Calculated properties

Bi substituting for Te in SbGaS2Te (Cc) (1 in 6) was studied in DFT-HSE06 (remark: doubtful), where its calculated largest E<sub>g</sub> near the Fermi energy equals 0.885 eV.